phonons alone in r2SCAN, at 300 K gives monoclinic HfOZr (P2₁/c) a r2SCAN electron mean free path at room temperature of 7.3 nm.
HSE06 predicts that rhombohedral ordered Sr₀.₅Ca₀.₅SnO₃ (R3̄) has a calculated smallest valence-to-conduction band separation at the same k-point of 4.81 eV, a density ρ of 5.47 g/cm³ and an E_hull (compound itself excluded from the hull) of 30 meV per atom.
r2SCAN predicts that tetragonal Nb₉Zr(130) surface (P4/m) has a surface energy per unit area of 2.27 J m⁻².
r2SCAN+U gives rock-salt MnO (Fm3̄m) a calculated smallest valence-to-conduction band separation at the same k-point of 2.70 eV.
HSE06 gives orthorhombic As₂Cd (Pna2₁) a calculated smallest valence-to-conduction band separation at the same k-point of 1.61 eV.
r2SCAN gives tetragonal ordered Cd₀.₅Zn₀.₅Sb₁.₅As₀.₅ (P4₁) a volume of 31.2 Å³ per atom.
r2SCAN+rVV10 predicts that tetragonal As₂GeZn (P4̄2c) has an incompressibility of 72 GPa.
HSE06 predicts that tetragonal FGe₄Na₅O₁₆Pr₄ (I4̄) (remark: 4f levels left out) has a calculated smallest valence-to-conduction band separation at the same k-point of 5.57 eV.
r2SCAN with independent particles and HSE06's gap, at 589 nm predicts that monoclinic GaN₅ (Cm) has an optical birefringence at λ = 589 nm (provided ħω is below the direct bandgap) of 0.322 and a refractive index at 589 nm (for photon energies below the direct gap) of 1.82.
r2SCAN predicts that triclinic Ba₃FGaHN₃ (P1̄) has a density ρ of 5.46 g/cm³, an E_hull (compound itself excluded from the hull) of 27 meV per atom and a cohesive energy (E_coh) of 4.21 eV per atom.
r2SCAN gives cubic BaNbO₆PbV (F4̄3m) a density ρ of 7.49 g/cm³, an E_hull (compound itself excluded from the hull) of 50 meV per atom, a cohesive energy (E_coh) of 5.95 eV per atom and an electronic density of states at the Fermi level N(EF) of 0.20 per eV per atom.
r2SCAN+U predicts that orthorhombic HfO₈V₃ (Pca2₁) has a calculated smallest valence-to-conduction band separation at the same k-point of 0.60 eV.